the Σ49 (9-14)[11-2] symmetric tilt grain boundary in bcc W was studied in r²SCAN, where its smallest distance between two W atoms equals 2.54 Å.